DFT results

Formula  Space group  Case  observed  Functional  Remark  Specific surface energy [J/m^2]
CaScO2  R-3m  (10-17) surface  -  DFT-r2SCAN  -  0.84
ThHf₂Fe₉(101̄7) surface  No. 160  -  -  DFT-r2SCAN  -  2.09
ZrNi₂(111) surface  No. 227  non-spin-polarized  -  DFT-r2SCAN  -  2.11
B1 MgTe(210) surface  -  -  -  r²SCAN+rVV10  -  0.53
Al2SiTe  I-42d  (110) surface  -  r²SCAN+rVV10  -  0.84
Cs₃Ag₃Bi₂(0001) surface  No. 166  -  -  DFT-r2SCAN  -  0.16
SrLaAlTiO₆(110) surface  No. 216  -  -  DFT-r2SCAN  -  1.47
sulvanite-type Cu3TaSe4  P-43m  (110) surface  -  r²SCAN+rVV10  -  0.77
L21 Co₂FeAl(331) surface  -  -  -  DFT-r2SCAN  -  2.79
MnRhAl  P4/mmm  (112) surface  -  DFT-r2SCAN  -  1.93
La₃Mg₆Sb₇O₂₈(011̄) surface  No. 2  -  -  DFT-r2SCAN  perhaps lowered by a distortion  1.35
YCoC  P42/mmc  (100) surface  -  DFT-r2SCAN  -  2.05
AgGaS₂(301) surface  No. 140  -  -  DFT-r2SCAN  perhaps lowered by a distortion  0.18
NaAgF2  P63/mmc  (10-12) surface  -  DFT-r2SCAN  -  0.56
Zn₂SnSbAsTe(101̄0) surface  No. 156  -  -  r²SCAN+rVV10  -  0.60
Ag3CuTeS  P21  (001) surface  -  r²SCAN+rVV10  may be polar  0.43
Mn₃FeB₂(311) surface  No. 42  -  -  DFT-r2SCAN  -  2.46
AlO(OH)  Pmn21  (010) surface  AlO(OH) (boehmite, Cmcm): mean surface energy 0.5 J/m²  DFT-r2SCAN  -  0.64
γ-GaSe  R3m  (11-20) surface  -  r²SCAN+rVV10  -  0.84
BaSb₂Te₄(103) surface  No. 122  -  -  DFT-r2SCAN  perhaps lowered by a distortion  0.21
rhombohedral double perovskite Sr₂CrOsO₆(112̄0) surface  -  -  -  r²SCAN+U  -  1.59
HfN(101̄1) surface  No. 166  -  -  DFT-r2SCAN  -  2.22
LiAsSe2  Cc  (110) surface  -  DFT-r2SCAN  -  0.18
Cu3CdAs4  I-42m  (310) surface  -  r²SCAN+rVV10  perhaps lowered by a distortion  0.28